First-principles data

compound & case & method & remark & conduction band minimum below the vacuum level [eV] \\
\hline
TiSSe & sheet, on the lattice of SnSSe & PBEsol & doubtful & 5.5 \\
molybdenum disulphide & sheet & PBE+SOC & - & 4.3 \\
In3GaSe4 & sheet, +4.8% uniaxial strain in its plane, at right angles to a shortest lattice vector, other dimensions held & HSE06@PBE & - & 4.6 \\
Bi$_4$S$_3$Se$_3$ & sheet & HSE06@PBE & - & 4.3 \\
GeSSe & sheet, cell parameters taken from SnSSe & PBE & - & 6.1 \\
indium monosulfide & sheet, biaxially strained in plane by +6% & PBE & - & 5.3 \\
HfSSe & sheet, +2% biaxial strain in its plane & r2SCAN+rVV10 & doubtful & 4.9 \\
HfSTe & sheet, biaxially strained in plane by +1% & PBE & - & 4.6 \\
Bi$_2$O$_2$ClBr & sheet & HSE06 & - & 4.3 \\
InGaSe$_2$ & sheet, +2% uniaxial strain along the shortest lattice vector & LDA & doubtful & 4.6 \\
ZrPtS$_3$Se & sheet & PBE & doubtful & 5.2 \\
bismuth oxide iodide & sheet, +2% uniaxial strain along the shortest lattice vector & PBE & - & 4.9 \\
Sb$_2$SeTe$_2$ & sheet, -1.5% uniaxial strain along the shortest lattice vector & r2SCAN & doubtful & 4.1 \\
MgPb$_2$O$_3$ & sheet & PBE0@PBE & - & 1.4 \\
Sb2S3 & sheet, +0.8% uniaxial strain along a shortest lattice vector & BLYP & - & 5.0 \\
CdGeCl$_6$ & sheet, cell parameters taken from CdSiCl$_6$ & SCAN & - & 5.2 \\